Cs2PtCl4F (space group P4/mmm, No. 123) was studied in HSE06, where its computed Eg (direct) equals 1.78 eV.

HgC4F6 (space group P-1, No. 2) was studied in HSE06, where its computed Eg (direct) equals 5.27 eV.

Ba2MgCl6 (barium magnesium chloride) (space group Fm-3m, No. 225) was studied in HSE06, where its computed Eg (direct) equals 5.55 eV.

Na4CuAgAs2 (sodium copper silver arsenide) (space group Pmma, No. 51) was studied in HSE06, where its computed Eg (direct) equals 1.26 eV.